According to r2SCAN+D3(BJ), CN₆O [Pnma] (at 2 GPa) has an onset of strong absorption (10 per μm) of 3.921 eV, a reflectance at 589 nm of 12.46 %, a refractive index at 589 nm of 2.091, an extinction coefficient at 589 nm of 0.000, a refractive index at 193 nm of 2.008 and an extinction coefficient at 193 nm of 0.509.
According to r2SCAN meta-GGA, CaAl₂ZrO₆ [R32] has a hole mass (harmonic mean over directions) of 1.012 m_e.
At the HSE06+D3 level, TeBr₃ [Cm] shows a theoretical band gap of 2.93 eV.
According to r2SCAN meta-GGA, Pd₆CuAu [P2/m] has a mean distance from the Pd site to its 12 nearest neighbours of 2.766 Å.
According to GW (G0W0 from r2SCAN), MgCd₆ZnS₈ [P-42m] has a theoretical band gap of 2.64 eV.
According to rSCAN, Zr₄GeCdC₂ [P-6m2] (remark: doubtful: it includes the strain energy of another functional's geometry) has a formation energy of -0.82 eV per atom.
According to DFT (PBEsol), TaPt₂S₄Te₂ [C2/m] (+4.5% biaxial strain in the (001) plane) has a density of states within about 0.2 eV of the Fermi level of 0.529 states/eV per atom, an energy relative to the unstrained cell of 35.17 meV/atom and a mean in-plane stress, positive in tension of 5.664 GPa.
At the DFT (PBEsol) level, Fe₂CoCuB₄ [Imm2] (-1.6% uniaxial strain along [100]) shows a magnetic moment of 0.18 μB per atom.
According to DFT (PBEsol), V₃Nb₅ [P4/mmm] has a volume of 15.8 Å³ per atom.
At the DFT (PBEsol) level, Lu₄ZrSn₃O₁₄ [R-3m] (on the lattice of Lu4Sn3GeO14) shows an electron effective mass of 0.39 electron masses.
According to HSE06 hybrid DFT, NaNCO [R3m] has a theoretical smallest direct gap of 6.059 eV.
According to DFT (PBEsol), GeSn₃S₇Se [R3m] has a formation energy of -0.36 eV per atom.